Calculated properties

Calculations on La3Au3Sb4 (I-43d) (temperature: 300, bands: hse06, carriers: electrons, doping: 19) with r²SCAN's bands fitted to HSE06's (with spin-orbit coupling) yield a HSE06 band gap of the underlying bands, including spin–orbit coupling of 0.77 eV.